Calculated properties

r²SCAN predicts that LuMgZn₂(110) (Fm3̄m, cubic) has an E_surf of 1.30 J m⁻².
r²SCAN gives TcBe₃(110) (Pm3̄m, cubic) an E_surf of 2.58 J m⁻².
r²SCAN predicts that GeSi₂N₂(310) (Cmc2₁, orthorhombic) has an E_surf of 1.74 J m⁻².
r2SCAN+rVV10 gives K₂Li₂SrBi₂(0001) (R3̄m, rhombohedral) an E_surf of 0.15 J m⁻².